First-principles data

## Be₅Si₂N₆ [P2₁2₁2]
HSE06 results
energy of formation: -1.2 eV per atom

## SnRuMn [P4/nmm]
r²SCAN results
net moment: 0.0 μB per atom

## TiVC2 [Pmmn]
r²SCAN results
calculated band gap: 0.0 eV

## (210) PtCs₈ surface [I4/m]
r²SCAN results
work function: 2.0 eV

## ordered MgHg₀.₂₅Cd₀.₇₅ZnAs₂ [C2/c]
r²SCAN results
lattice thermal conductivity along a at 300 K by the Boltzmann equation in r2SCAN: 0.54 W/(m K)
lattice thermal conductivity along b at 300 K by the Boltzmann equation in r2SCAN: 0.55 W/(m K)
lattice thermal conductivity along c at 300 K by the Boltzmann equation in r2SCAN: 0.46 W/(m K)
free path beyond which half of the heat is carried at 300 K by the Boltzmann equation in r2SCAN: 30.3 nm
mean lattice thermal conductivity with one isotope of each element at 300 K by the Boltzmann equation in r2SCAN: 0.52 W/(m K)
share of the heat-carrying phonons' scattering that is by four-phonon collisions at 300 K by the Boltzmann equation in r2SCAN: 16.8 %

## (110) ZnTlCsSiTe₄ surface [C2/c]
r²SCAN results
surface energy: 0.1 J/m²

## PtSe [P4₂/m]
HSE06 results
calculated least direct gap: 1.17 eV

## GeO₄Se [Pnma]
r²SCAN+D4 results
static permittivity: 9

## ThOBr2 [R3m], temperature: 300
r²SCAN+rVV10 results
lattice thermal conductivity along c at 300 K by the Boltzmann equation in r2SCAN: 1.54 W/(m K)

## ZnSc8Hf6N15 [R-3m], (0001) surface
r²SCAN results
surface energy: 0.8 J/m²

## NaAlAs4 [Pnma], temperature: 600, bands: hse06, carriers: electrons, doping: 19
strained cells' levels (r²SCAN, without spin-orbit coupling) results
electrons' deformation potential: 4.4 eV

## SnTiRa₂O₆ [Fm-3m]
G0W0 from r²SCAN (with r²SCAN's spin-orbit coupling added) results
calculated least direct gap by G0W0 with spin-orbit coupling: 4.68 eV
calculated excess of the least direct gap over the band gap by G0W0 with spin-orbit coupling: 0.14 eV

## TaFeB [P-62m]
r²SCAN results
bulk modulus: 263 GPa

## Mn₄AgO₈ [P2/m]
r²SCAN results
density: 5.53 g/cm³
energy above competing phases: 9 meV/atom
cohesive energy: 4.81 eV/atom

## (112) PaYO₄ surface [I4₁/amd]
r²SCAN results
ionization potential: 6.6 eV

## (001) PtBaSi₃ surface [I4mm]
r²SCAN results
surface energy: 1.0 J/m²

## Al₃₀CdSiSb₃₂ [P-42m]
r²SCAN+rVV10, at 300 K with vibrations results
volume at 300 K with vibrations by r2SCAN: 29.45 Å³ per atom

## Sr₃Li₂Ge₃ [Cmcm]
r²SCAN+rVV10 results
volume: 25 Å³ per atom

## Ta₆CaO₁₂ [Imm2]
r²SCAN results
energy of formation: -3.0 eV per atom

## Ti₃C₂H [P-3m1]
r²SCAN results
remark: the magnetic order is undecided
largest atomic moment: 0.19 μB
magnetisation: 0.00 T
size of the spin polarisation at Fermi level: 0.00 %
lead of parallel spins over the best other order: -3 meV per magnetic atom

## NiPdB₂O₆ [R-3]
r²SCAN+U results
shear modulus: 97 GPa
Young's modulus: 247 GPa

## TlCu3In6GeSe13 [R3]
an optimally tuned hybrid (PBE-based, with a spin-orbit correction) results
calculated excess of the least direct gap over the band gap, by the optimally tuned hybrid: 0.00 eV

## CuZn10Mn13Te24 [C222]
r²SCAN+rVV10, quasi-harmonic to first order results
mean linear thermal expansion at 300 K by r2SCAN with dispersion forces: 5.5 10⁻⁶/K
mean linear thermal expansion from 300 to 1000 K by r2SCAN: 5.9 10⁻⁶/K
mean Grüneisen parameter at 300 K by r2SCAN: 0.56
thermal pressure coefficient at 300 K by r2SCAN: 0.76 MPa/K

## dolomite-type MnSnB₂O₆, temperature: 300
Boltzmann equation in r²SCAN+U results
remark: without scattering by spins
mean lattice thermal conductivity at 300 K by the Boltzmann equation in r2SCAN+U: 11.03 W/(m K)
lattice thermal conductivity in r2SCAN+U at 300 K in the worst direction: 8.10 W/(m K)
ratio of the best direction's lattice thermal conductivity to the worst's at 300 K by the Boltzmann equation in r2SCAN+U: 1.54